Relaxed structures from a DFT study of these cases:
- an As dangling bond (backed by two Ga and one Al) with added NH2 near the interface of Al2O3 on As-terminated GaAs(001)
- an As dangling bond (backed by two Ga and one Al) near the interface of Al2O3 on As-terminated GaAs(001)

They can include metastable forms and reference structures, such as a clean host or a free molecule. Learned potentials proposed many of the starting structures, and made any amorphous part.

A periodic cell (Al56As56Ga48H5NO78, charge +1, net moment 1 μB), relaxed in HSE06:
244
Lattice="11.3358 0 0 0 11.3358 0 -0.0883 -0.3394 31.3893" pbc="T T T"
As 9.801 3.685 0.08
As 3.616 3.546 0.288
As 7.553 7.357 0.297
As 0.872 0.434 0.37
H 0.074 6.139 0.429
N 0.43 7.099 0.371
As 2.348 7.268 0.545
As 10.285 10.143 0.551
As 4.851 10.15 0.726
As 6.537 0.599 0.903
Ga 8.555 5.338 1.426
Ga 11.229 2.595 1.644
Ga 5.379 2.685 1.758
Ga 2.92 5.276 1.849
Ga 5.944 8.22 1.904
Ga 11.1 8.235 1.934
Ga 2.753 11.017 1.877
Ga 8.553 11.047 2.104
As 7.091 3.975 3.01
As 1.356 3.929 3.18
As 9.777 6.677 3.207
As 4.392 6.765 3.189
As 1.45 9.467 3.24
As 4.119 1.175 3.282
As 9.989 1.219 3.299
As 7.172 9.595 3.47
Ga 8.442 2.598 4.6
Ga 5.761 5.326 4.602
Ga 11.296 5.336 4.624
Ga 0.032 10.999 4.649
Ga 2.751 2.583 4.708
Ga 2.9 8.083 4.655
Ga 5.612 11.073 4.683
Ga 8.537 8.105 4.794
As 7.071 1.147 6.042
As 4.264 3.971 6.035
As 1.42 6.717 6.041
As 1.398 1.09 6.09
As 9.872 3.952 6.061
As 7.073 6.714 6.133
As 4.227 9.594 6.059
As 9.965 9.593 6.087
Ga 5.649 2.541 7.473
Ga 11.283 2.498 7.478
Ga 2.833 5.335 7.496
Ga 8.498 5.329 7.546
Ga 0.037 8.16 7.481
Ga 5.644 8.183 7.492
Ga 2.824 11.008 7.507
Ga 8.492 11.024 7.461
As 4.255 1.106 8.886
As 9.888 1.087 8.908
As 1.394 3.903 8.882
As 7.059 3.916 8.921
As 4.229 6.774 8.908
As 9.933 6.768 8.895
As 1.416 9.572 8.907
As 7.08 9.599 8.881
Ga 2.819 2.498 10.316
Ga 8.469 2.498 10.338
Ga -0.02 5.323 10.31
Ga 5.656 5.362 10.32
Ga 2.816 8.171 10.35
Ga 8.495 8.169 10.307
Ga 5.678 11.034 10.31
Ga 11.304 10.967 10.309
As 1.399 1.044 11.69
As 4.235 3.952 11.713
As 9.85 3.96 11.729
As 1.394 6.716 11.735
As 7.095 6.749 11.742
As 4.246 9.624 11.705
As 9.874 9.572 11.747
As 7.092 1.076 11.77
Ga 11.256 2.455 13.024
Ga 5.689 2.574 13.118
Ga 11.26 8.09 13.125
Ga 5.688 8.227 13.086
Ga 2.809 5.317 13.18
Ga 2.835 11.015 13.159
Ga 8.494 10.983 13.231
Ga 8.451 5.337 13.26
As 1.362 3.773 14.446
As 4.26 1.197 14.499
As 4.296 6.818 14.502
As 1.38 9.497 14.468
As 9.956 1.095 14.553
As 7.037 9.545 14.627
As 7.039 3.89 14.696
As 9.906 6.736 14.683
Ga 11.223 5.036 15.911
Ga 2.828 8.174 15.918
Ga 0.106 10.972 15.914
Ga 5.659 11.134 15.914
Ga 2.794 2.497 16.004
Ga 5.487 5.313 16.022
Ga 8.535 2.425 16.096
Ga 8.535 8.23 16.134
As 1.927 6.058 16.999
As 3.685 10.204 17.143
As 9.54 10.184 17.141
As 1.854 0.6 17.402
As 3.696 4.355 17.436
As 10.134 3.58 17.508
As 7.043 6.684 17.494
As 7.032 1.02 17.558
H 5.935 2.105 17.736
H 1.454 6.315 18.414
Al 8.687 5.196 18.561
Al 10.025 9.831 19.399
Al 4.225 10.239 19.485
O 9.722 6.103 19.659
Al 6.376 7.376 19.712
O 10.887 8.32 19.937
O 5.047 8.708 20.001
O 5.292 0.263 20.081
O 8.175 4.318 20.123
O 8.396 10.113 20.11
O 2.225 7.479 20.222
O 2.56 10.287 20.165
Al 7.26 0.111 20.254
O 2.716 1.969 20.252
Al 1.471 0.549 20.386
O 5.466 3.221 20.402
O 5.112 6.237 20.444
Al 1.177 9.057 20.383
O 0.048 10.634 20.409
O 8.251 1.581 20.551
Al 4.431 1.769 20.557
O 0.249 1.939 20.589
O 0.345 4.612 20.594
Al 1.536 5.892 20.745
Al 3.929 7.533 20.696
Al 7.238 3.047 20.784
O 2.827 4.663 20.788
O 7.722 7.732 20.782
Al 1.52 3.245 20.909
Al 9.874 4.741 20.879
Al 9.571 7.41 20.882
Al 4.578 4.67 21.103
Al 9.976 1.643 21.267
Al 7.858 9.225 21.838
O 9.684 3.255 22.04
O 9.711 6.041 22.124
O 9.589 8.882 22.129
O 7.189 10.902 22.096
O 1.051 9.035 22.159
O 1.765 0.594 22.263
O 4.39 1.673 22.329
O 3.757 7.699 22.432
Al 10.919 10.1 22.355
O 10.14 0.386 22.486
O 1.31 6.354 22.465
O 6.998 2.889 22.563
O 4.834 4.489 22.823
O 1.466 3.413 22.853
Al 3.391 0.374 23.004
Al 2.061 7.889 22.993
O 4.103 10.215 22.992
O 6.661 8.515 23.169
Al 4.918 8.789 23.274
Al 5.437 2.598 23.412
Al 8.554 3.043 23.381
Al 1.329 1.772 23.533
Al 1.301 5.032 23.628
Al 7.496 0.212 23.721
Al 9.5 5.92 23.832
O 8.626 1.533 24.203
O 11.17 10.286 24.173
O 6.002 0.921 24.344
O 8.473 4.493 24.337
O 8.748 7.369 24.441
Al 10.029 0.384 24.486
O 2.724 1.125 24.477
Al 4.595 5.032 24.545
O 2.752 5.584 24.518
O 8.636 10.403 24.542
O -0.043 1.765 24.582
O 11.07 5.323 24.553
O 2.035 8.423 24.666
Al 6.721 7.658 24.809
O 4.983 3.315 24.931
O 4.903 8.22 24.948
O 6.27 5.923 24.995
Al 9.112 8.875 25.303
Al 0.762 9.481 25.368
Al 7.479 4.878 25.798
Al 3.454 8.997 25.807
Al 5.598 0.357 25.974
O 4.237 10.585 25.956
Al 2.845 0.52 26.152
O 7.578 8.495 26.249
Al -0.03 1.949 26.349
Al 10.782 5.06 26.334
Al 2.721 6.054 26.278
O 10.72 8.723 26.285
O 4.106 5.025 26.438
O 1.907 10.309 26.35
O 10.292 0.497 26.5
O 8.994 5.577 26.576
Al 4.725 3.386 26.702
O 4.445 1.512 26.81
O 1.682 1.817 26.816
O 1.092 5.617 26.822
O 6.967 0.047 26.912
O 10.634 3.444 26.924
O 6.544 3.85 26.955
O 3.115 7.667 26.976
Al 7.717 8.376 27.971
Al 11.104 8.669 28.092
Al 10.314 0.301 28.266
O 3.79 3.146 28.408
Al 8.84 5.617 28.35
Al 1.679 2.315 28.548
O 7.437 6.708 28.479
Al 6.927 0.122 28.62
Al 1.04 5.663 28.644
O 9.403 8.587 28.626
Al 4.445 1.39 28.708
O 11.171 1.765 28.747
Al 6.807 3.562 28.717
O 10.55 5.491 28.684
O 0.983 7.549 28.726
O 0.193 10.323 28.655
Al 2.94 7.672 28.793
O 8.492 3.986 28.861
O 5.133 -0.246 28.992
O 6.238 1.918 28.969
Al 10.532 3.539 29.044
O 2.839 5.846 29.041
O 8.784 -0.009 29.102
O 2.657 0.893 29.074
O 1.063 3.886 29.072
O 7.089 9.505 29.195
O 4.822 7.76 29.287
O 2.931 9.423 29.327
O 5.66 4.856 29.402
Al 1.75 10.738 29.543
Al 3.897 4.474 29.617
Al 6.113 6.565 29.732
Al 4.741 9.53 29.714
Al 8.763 9.709 29.948
H 6.866 0.42 30.847
H -0.001 7.183 30.903

A periodic cell (Al56As56Ga48H5NO78), relaxed in HSE06:
244
Lattice="11.3358 0 0 0 11.3358 0 -0.0883 -0.3394 31.3893" pbc="T T T"
As 9.724 3.589 0.028
As 3.604 3.584 0.297
As 7.571 7.382 0.283
As 0.879 0.412 0.368
As 1.87 7.252 0.469
As 10.368 10.03 0.563
As 4.872 10.193 0.739
As 6.581 0.627 0.905
Ga 8.634 5.369 1.388
Ga 11.233 2.591 1.605
Ga 5.408 2.745 1.74
Ga 2.833 5.389 1.758
Ga 5.948 8.246 1.886
Ga 2.787 11.087 1.885
Ga 0.198 8.194 1.974
Ga 8.622 11 2.067
As 7.119 4.048 2.987
As 1.372 3.945 3.14
As 9.921 6.748 3.108
As 4.34 6.826 3.135
As 4.17 1.235 3.279
As 9.985 1.24 3.275
As 1.512 9.652 3.385
As 7.196 9.612 3.451
Ga 5.742 5.395 4.545
Ga 8.457 2.645 4.565
Ga 11.321 5.355 4.578
Ga 2.77 2.632 4.68
Ga 8.619 8.126 4.712
Ga 2.937 8.16 4.678
Ga 0.033 11.11 4.702
Ga 5.653 11.111 4.665
As 7.101 1.191 6.029
As 4.285 4.022 6.013
As 9.897 3.989 6.041
As 1.442 6.75 6.017
As 1.433 1.171 6.117
As 7.114 6.761 6.069
As 4.284 9.645 6.076
As 9.984 9.628 6.077
Ga 5.669 2.586 7.446
Ga 8.515 11.061 7.445
Ga 11.309 2.566 7.484
Ga 2.858 5.383 7.476
Ga 8.511 5.368 7.505
Ga 0.063 8.193 7.458
Ga 5.706 8.22 7.471
Ga 2.853 11.053 7.502
As 9.915 1.127 8.896
As 4.282 1.154 8.88
As 1.422 3.962 8.886
As 7.082 3.957 8.902
As 4.268 6.817 8.886
As 9.949 6.802 8.874
As 1.44 9.607 8.893
As 7.113 9.641 8.882
Ga 2.842 2.541 10.307
Ga 8.49 2.535 10.321
Ga -0.003 5.37 10.303
Ga 5.679 5.399 10.304
Ga 2.847 8.207 10.33
Ga 8.525 8.204 10.296
Ga -0.008 11.004 10.294
Ga 5.701 11.074 10.3
As 1.421 1.081 11.679
As 4.261 3.989 11.708
As 9.871 3.994 11.721
As 1.42 6.758 11.727
As 7.12 6.784 11.73
As 9.901 9.607 11.74
As 4.27 9.661 11.697
As 7.117 1.113 11.764
Ga 11.275 2.485 13.018
Ga 5.71 2.606 13.112
Ga 11.283 8.125 13.119
Ga 5.713 8.259 13.075
Ga 2.854 11.049 13.148
Ga 2.829 5.351 13.173
Ga 8.516 11.013 13.225
Ga 8.471 5.369 13.251
As 1.38 3.804 14.44
As 4.278 1.227 14.493
As 4.323 6.85 14.495
As 1.401 9.532 14.462
As 9.976 1.122 14.552
As 7.057 9.573 14.624
As 7.059 3.921 14.691
As 9.924 6.768 14.677
Ga 5.676 -0.173 15.91
Ga 11.238 5.066 15.907
Ga 2.851 8.205 15.904
Ga 0.126 10.998 15.917
Ga 2.811 2.525 16
Ga 5.508 5.342 16.021
Ga 8.55 2.451 16.093
Ga 8.551 8.255 16.138
As 1.944 6.096 16.984
As 3.706 10.226 17.145
As 9.567 10.199 17.153
As 1.876 0.624 17.402
As 3.708 4.389 17.43
As 10.155 3.604 17.503
As 7.066 6.695 17.509
As 7.045 1.046 17.554
H 5.947 2.132 17.724
H 1.489 6.376 18.396
Al 8.7 5.194 18.586
Al 10.018 9.815 19.416
Al 4.221 10.227 19.497
O 9.723 6.089 19.703
Al 6.373 7.363 19.729
O 10.877 8.305 19.953
O 5.034 8.69 20.006
O 5.294 0.253 20.085
O 8.175 4.303 20.135
O 8.383 10.094 20.11
O 2.21 7.448 20.249
O 2.55 10.268 20.163
Al 7.256 0.095 20.28
O 2.711 1.956 20.267
Al 1.465 0.536 20.407
O 5.459 3.21 20.407
Al 1.168 9.037 20.398
O 0.046 10.62 20.419
O 5.107 6.222 20.457
O 8.248 1.565 20.551
Al 4.426 1.756 20.569
O 0.245 1.926 20.601
O 0.339 4.597 20.625
Al 3.919 7.515 20.712
Al 7.232 3.03 20.787
O 2.822 4.645 20.812
Al 1.53 5.87 20.809
O 7.72 7.713 20.8
Al 1.514 3.231 20.945
Al 9.869 4.73 20.923
Al 9.571 7.393 20.925
Al 4.573 4.656 21.123
Al 9.971 1.625 21.276
Al 7.849 9.206 21.859
O 9.675 3.232 22.049
O 9.584 8.873 22.139
O 7.187 10.888 22.104
O 9.717 6.023 22.175
O 1.045 9.013 22.17
O 1.759 0.585 22.276
O 4.381 1.66 22.337
O 3.747 7.682 22.446
Al 10.917 10.088 22.372
O 10.128 0.368 22.487
O 1.302 6.331 22.52
O 6.985 2.855 22.561
O 4.823 4.469 22.84
O 1.452 3.409 22.892
O 4.115 10.207 22.938
Al 3.388 0.357 23.015
Al 2.054 7.873 23.021
O 6.652 8.502 23.167
Al 4.912 8.781 23.277
Al 5.424 2.587 23.421
Al 8.541 3.016 23.385
Al 1.324 1.76 23.559
Al 7.486 0.192 23.735
Al 1.277 5.023 23.715
Al 9.496 5.892 23.9
O 8.615 1.51 24.21
O 11.178 10.284 24.176
O 8.431 4.468 24.313
O 5.99 0.898 24.355
O 8.718 7.361 24.439
Al 10.021 0.364 24.505
O 2.72 1.099 24.486
O 8.629 10.38 24.539
O -0.057 1.746 24.592
Al 4.567 5.017 24.574
O 11.058 5.326 24.648
O 2.741 5.569 24.578
O 2.039 8.437 24.677
Al 6.717 7.634 24.812
O 4.959 3.29 24.939
O 4.907 8.216 24.945
O 6.238 5.904 24.985
Al 9.092 8.856 25.317
Al 0.756 9.478 25.385
Al 7.432 4.833 25.775
Al 3.459 8.964 25.823
O 4.223 10.562 25.944
Al 5.586 0.33 25.987
Al 2.833 0.5 26.167
O 7.56 8.487 26.256
O 10.7 8.716 26.275
Al -0.053 1.924 26.365
Al 2.721 6.004 26.377
O 1.891 10.303 26.379
O 10.271 0.459 26.484
O 4.128 4.998 26.465
Al 10.788 5.086 26.494
O 8.904 5.555 26.526
Al 4.713 3.351 26.715
O 4.431 1.481 26.819
O 1.67 1.807 26.804
O 6.957 0.021 26.924
O 10.571 3.406 26.925
O 1.129 5.563 26.922
O 6.525 3.802 26.952
O 3.156 7.645 26.987
Al 7.702 8.377 27.982
Al 11.097 8.656 28.086
Al 10.291 0.254 28.253
Al 8.764 5.595 28.288
O 3.798 3.127 28.415
Al 1.659 2.289 28.54
O 10.496 5.481 28.453
O 7.402 6.711 28.477
Al 6.92 0.089 28.639
O 1.012 7.59 28.65
O 9.393 8.577 28.619
Al 4.433 1.37 28.721
O 11.151 1.716 28.697
Al 6.782 3.537 28.72
O 0.177 10.308 28.652
O 8.463 3.972 28.848
Al 2.92 7.668 28.801
Al 10.5 3.486 28.943
Al 1.002 5.683 28.859
O 5.122 -0.266 28.994
O 6.227 1.892 28.979
O 1.014 3.831 29.049
O 8.778 -0.036 29.116
O 2.643 0.874 29.065
O 2.868 5.844 29.06
O 7.088 9.5 29.214
O 4.816 7.76 29.316
O 2.93 9.42 29.34
O 5.666 4.844 29.41
Al 1.735 10.717 29.543
Al 3.9 4.47 29.613
Al 6.098 6.561 29.745
Al 4.725 9.521 29.734
Al 8.776 9.677 29.977
N 0.502 5.955 30.749
H 11.001 6.53 30.749
H 6.859 0.451 30.837
H 0.202 5.086 31.2

A periodic cell (Al56As56Ga48H5NO78, charge +2), relaxed in HSE06:
244
Lattice="11.3358 0 0 0 11.3358 0 -0.0883 -0.3394 31.3893" pbc="T T T"
As 9.791 3.635 0.073
As 3.565 3.58 0.302
N 0.435 7.091 0.328
As 7.569 7.323 0.295
As 0.878 0.433 0.378
H 0.155 6.106 0.359
As 10.243 10.186 0.542
As 2.327 7.405 0.748
As 4.906 10.148 0.689
As 6.54 0.624 0.896
Ga 8.537 5.284 1.413
Ga 11.301 2.633 1.611
Ga 5.32 2.665 1.756
Ga 10.911 8.179 1.8
Ga 2.788 10.967 1.808
Ga 2.968 5.307 1.894
Ga 5.977 8.207 1.891
Ga 8.528 11.06 2.115
As 1.783 8.891 2.658
As 7.076 3.921 3.001
As 1.373 3.951 3.193
As 9.734 6.633 3.205
As 4.511 6.699 3.225
As 4.082 1.119 3.282
As 9.97 1.271 3.26
As 7.164 9.599 3.473
Ga 8.412 2.599 4.622
Ga 5.824 5.255 4.645
Ga 11.285 5.329 4.628
Ga 2.966 7.974 4.637
Ga 2.754 2.584 4.69
Ga 5.597 11.058 4.691
Ga 8.502 8.079 4.771
Ga 11.056 -0.026 4.966
As 4.266 3.946 6.046
As 1.417 6.707 6.034
As 4.191 9.576 6.035
As 7.057 1.128 6.051
As 9.86 3.951 6.069
As 9.937 9.534 6.116
As 1.436 1.127 6.15
As 7.079 6.701 6.158
Ga 5.644 2.524 7.496
Ga 11.264 2.532 7.531
Ga 2.832 5.325 7.5
Ga 0.066 8.14 7.513
Ga 5.616 8.169 7.489
Ga 2.827 10.969 7.544
Ga 8.457 11.017 7.501
Ga 8.502 5.324 7.575
As 4.251 1.089 8.898
As 9.879 1.078 8.92
As 1.399 3.913 8.907
As 7.054 3.907 8.931
As 4.22 6.761 8.914
As 9.938 6.762 8.91
As 1.41 9.562 8.936
As 7.053 9.575 8.891
Ga 2.817 2.486 10.334
Ga -0.022 5.324 10.341
Ga 5.652 5.353 10.333
Ga 8.488 8.158 10.322
Ga 5.671 11.024 10.333
Ga 11.294 10.963 10.334
Ga 8.459 2.492 10.358
Ga 2.817 8.154 10.374
As 1.394 1.038 11.701
As 4.232 3.944 11.72
As 9.845 3.954 11.739
As 7.09 6.74 11.749
As 4.241 9.614 11.72
As 7.087 1.067 11.781
As 1.394 6.712 11.755
As 9.863 9.565 11.756
Ga 11.252 2.451 13.037
Ga 5.685 2.569 13.129
Ga 11.253 8.086 13.14
Ga 5.686 8.219 13.1
Ga 2.809 5.308 13.197
Ga 2.83 11.007 13.175
Ga 8.489 10.977 13.248
Ga 8.446 5.331 13.275
As 4.255 1.192 14.503
As 1.36 3.766 14.453
As 4.293 6.811 14.511
As 1.374 9.491 14.477
As 9.953 1.091 14.559
As 7.033 9.538 14.634
As 7.035 3.884 14.703
As 9.902 6.731 14.69
Ga 11.221 5.03 15.918
Ga 2.825 8.169 15.927
Ga 0.101 10.967 15.922
Ga 5.656 11.13 15.919
Ga 2.792 2.491 16.011
Ga 5.486 5.309 16.032
Ga 8.533 2.421 16.103
Ga 8.531 8.225 16.144
As 1.925 6.052 17.002
As 3.682 10.201 17.143
As 9.53 10.184 17.14
As 1.85 0.597 17.403
As 3.694 4.349 17.44
As 10.133 3.575 17.512
As 7.04 6.683 17.494
As 7.028 1.019 17.557
H 5.931 2.105 17.731
H 1.448 6.31 18.416
Al 8.686 5.198 18.558
Al 10.024 9.838 19.399
Al 4.226 10.244 19.485
O 9.722 6.109 19.651
Al 6.377 7.382 19.711
O 10.887 8.326 19.933
O 5.049 8.715 20
O 5.292 0.269 20.078
O 8.176 4.325 20.119
O 8.395 10.121 20.109
O 2.716 1.974 20.244
O 2.226 7.487 20.215
O 2.56 10.294 20.163
Al 7.258 0.117 20.255
Al 1.47 0.555 20.383
O 5.466 3.228 20.398
O 5.112 6.243 20.438
Al 1.178 9.063 20.379
O 0.047 10.64 20.407
O 8.249 1.587 20.549
Al 4.43 1.776 20.552
O 0.249 1.944 20.583
O 0.345 4.619 20.586
Al 1.536 5.9 20.735
Al 3.929 7.539 20.692
Al 7.236 3.055 20.78
O 2.827 4.67 20.78
O 7.724 7.738 20.779
Al 1.52 3.252 20.896
Al 9.875 4.747 20.872
Al 9.572 7.416 20.875
Al 4.577 4.677 21.095
Al 9.975 1.651 21.261
Al 7.859 9.232 21.834
O 9.684 3.263 22.036
O 9.714 6.047 22.117
O 9.59 8.889 22.126
O 7.186 10.907 22.094
O 1.052 9.043 22.156
O 1.765 0.599 22.258
O 4.388 1.681 22.324
Al 10.92 10.107 22.348
O 3.758 7.707 22.428
O 10.142 0.395 22.483
O 1.31 6.363 22.455
O 6.997 2.903 22.56
O 1.469 3.418 22.842
O 4.832 4.496 22.818
Al 3.391 0.382 22.999
Al 2.062 7.897 22.987
O 4.096 10.22 23.009
O 6.662 8.521 23.168
Al 4.919 8.794 23.27
Al 5.434 2.613 23.405
Al 8.553 3.054 23.376
Al 1.329 1.78 23.521
Al 1.305 5.036 23.609
Al 7.493 0.223 23.716
Al 9.505 5.929 23.823
O 8.624 1.544 24.199
O 11.169 10.294 24.169
O 5.998 0.934 24.337
O 8.481 4.502 24.339
O 8.752 7.373 24.441
Al 10.028 0.395 24.47
O 2.721 1.134 24.473
Al 4.597 5.044 24.536
O 11.078 5.326 24.544
O 2.752 5.589 24.506
O 8.636 10.415 24.538
O -0.043 1.778 24.574
O 2.035 8.422 24.666
Al 6.722 7.665 24.803
O 4.984 3.33 24.93
O 4.902 8.226 24.947
O 6.271 5.931 24.995
Al 9.115 8.886 25.292
Al 0.763 9.487 25.361
Al 7.486 4.891 25.796
Al 3.456 9.005 25.801
Al 5.594 0.372 25.963
O 4.237 10.595 25.964
Al 2.842 0.526 26.143
O 7.58 8.504 26.242
Al -0.025 1.96 26.335
Al 10.79 5.064 26.315
Al 2.711 6.07 26.253
O 10.721 8.733 26.282
O 1.906 10.314 26.349
O 4.092 5.039 26.445
O 10.297 0.514 26.501
O 9.01 5.58 26.583
Al 4.723 3.403 26.697
O 4.444 1.529 26.807
O 1.682 1.82 26.818
O 1.091 5.633 26.831
O 6.969 0.068 26.897
O 10.649 3.455 26.937
O 6.543 3.869 26.956
O 3.112 7.672 26.975
Al 7.719 8.379 27.961
Al 11.106 8.682 28.084
Al 10.321 0.319 28.26
O 3.785 3.158 28.416
Al 8.852 5.621 28.356
Al 1.684 2.324 28.546
O 7.447 6.712 28.48
Al 6.929 0.154 28.6
O 9.404 8.604 28.622
Al 4.446 1.403 28.695
Al 6.807 3.576 28.712
O 10.553 5.496 28.729
Al 1.04 5.676 28.653
O 0.982 7.567 28.735
O 0.194 10.334 28.662
O 11.179 1.773 28.765
Al 2.946 7.685 28.787
O 8.493 3.992 28.87
O 5.143 -0.228 28.982
O 6.239 1.934 28.969
Al 10.543 3.546 29.034
O 8.78 0.011 29.087
O 2.662 0.904 29.083
O 1.073 3.895 29.073
O 2.822 5.878 29.128
O 7.083 9.508 29.188
O 4.834 7.763 29.27
O 2.949 9.43 29.329
O 5.655 4.862 29.411
Al 1.762 10.742 29.528
Al 3.891 4.485 29.624
Al 6.118 6.567 29.72
Al 4.778 9.534 29.679
Al 8.758 9.734 29.917
H 0.119 7.127 30.802
H 6.911 0.45 30.854
